First-principles data

At the r²SCAN+rVV10 level, orthorhombic Ti2N2ICl (space group #51) shows a total magnetic moment per atom of 0.00 μ_B/atom.